Compound & System & Functional & Closest nonbonded contact between adsorbate O and surface Si [angstrom] & Largest Co-C bond length change, adsorbed minus free molecule [angstrom] & Largest C-O bond length change, adsorbed minus free molecule [angstrom] \\
\hline
dicobalt hexacarbonyl tert-butylacetylene adsorbed on Si(100)-(2×1), with one F on each dimer atom & molecularly adsorbed at 0.42 per nm² & r2SCAN+rVV10 & 3.12 & -0.026 & 0.010 \\